- α-cristobalite SiO2(101) with a single-silanol density of 4.9 nm⁻², band of the skeletal bend at O bonded to C and Hf (mixed with the skeletal bend at Hf bonded to five O; rock of CH3 bonded to C; 2 modes per cell) at the reacting site after the step O-H* + Hf(OEt)4 → O-Hf(OEt)3* + EtOH, 1.6 nm² supercell: r²SCAN+rVV10 (remark: such values missed their lab check in r2SCAN+rVV10; the product may have lower forms) harmonic wave number of the lowest-energy mode in the band 432 cm-1, maximum harmonic wavenumber among the band's modes 446 cm-1, band position in the harmonic approximation with the electric vector perpendicular to the surface 432 cm-1, harmonic IR band position for light polarized parallel to the surface 441 cm-1
- clean Ru(0001), band of the rock of CH3 bonded to N (mixed with the antisymmetric N-C stretch of CH3 bonded to N; the 3rd highest in wavenumber of 3 such; 2 modes per cell) at the reacting site after the step SiMe3* → SiMe2* + Me* (earlier: SiMe3(NMe2) dissociates at its bond to NMe2), 1.0 nm² supercell: r²SCAN+rVV10 (remark: such values missed their lab check in r2SCAN+rVV10; the product may have lower forms) harmonic wave number of the lowest-energy mode in the band 1039 cm-1, maximum harmonic wavenumber among the band's modes 1067 cm-1